DFT results

Crystal	Symmetry	System	Functional	Remark	Surface energy σ [J/m²]
TiGeSi (151)	Cmcm	-	DFT-r2SCAN	-	1.4
LaFeO3	Cmcm	(100) surface	DFT-r2SCAN	-	0.8
Sc₄C₃ (100)	I4̄3d	-	DFT-r2SCAN	may be polar	2.1
Ti₂TaO₆ (111)	C2/m	-	r²SCAN+U	-	1.1